Simulation summary

Mg4HgSn3S6Te2 in I4mm, #107 was studied in r2SCAN meta-GGA (remark: doubtful: the cell and its end members may not have kept one structure), where its enthalpy of mixing ΔH_mix from the P4mm end members Hg2Mg2S3Te and Sn2Mg2S3Te equals -2.783 meV atom⁻¹.